Q: What does ωB97M-V//ωB97X-D3(BJ) give for the gas-phase oxygen transfer Ir(EtCp)(CO) + N2O → IrO(EtCp)(CO) + N2?
A: The Eckart tunneling correction factor for the highest transition state on the singlet pathway at 100 °C is 1, the Eckart tunneling correction factor for the highest transition state on the singlet pathway at 200 °C is 1, the Eckart tunneling correction factor for the highest transition state on the singlet pathway at 300 °C is 1 and the Eckart tunneling correction factor for the highest transition state on the singlet pathway at 400 °C is 1.

Q: What does r2SCAN+rVV10 give for the reaction Se-Se + H2 → Se-H + H-Se of one molecule with one Se-Se bond in GeSe$_{2}$ (amorphous) (at one 2.31 Å bond picked for a low transition state and for a low product, with the attacked Se bonded to 1 Se and 1 Ge, and the leaving Se to 1 Se and 1 Ge at an angle of 100° to the bond, before the molecule comes) (remark: a learned potential made the glass)?
A: The partial charge of the attacked selenium from Bader analysis is -0.17 e and the QTAIM charge of the leaving Se atom is -0.20 e.

Q: What does LC-ωPBE-D3(BJ)/SMD//B3LYP-D4 give for the cleavage of the Si–O bond in Si(OH)$_{3}$-OSi(CH$_{3}$)$_{3}$ (a model cluster for a silylated oxide or low-k dielectric) by aqueous HF$_{2}$⁻ (1 M etchant, 3 more waters treated explicitly, associative channel) (remark: this method missed its lab check; in ωB97M-V/SMD it lies below a neighboring minimum, so is no barrier from that side)?
A: The ΔG‡(TS2) with respect to the separated reactants for Si–O bond scission at 25 °C is 46.4 kJ/mol.

Q: What does r2SCAN give for an In atom (bonded to 6 O; 3.28 Å from the defect) at interstitial H (charge +1; as a hydroxyl; nearest metals In at 2.5 Å, In at 2.5 Å, In at 2.7 Å, Zn at 3.0 Å and In at 3.3 Å) in amorphous In-Ga-Zn oxide (In:Ga:Zn = 2:1:2) (remark: not checked against measurements; a learned potential made the glass; without the cell's charged background, about 0.2 eV higher per unit of positive charge; with the core hole its sign may differ)?
A: The In 1s BE shift (initial state only) vs. mean In BE of the defect-free film is -0.11 eV and the initial-state contribution to the In 1s binding energy shift, referenced to the same atom with no defect present is 0.11 eV.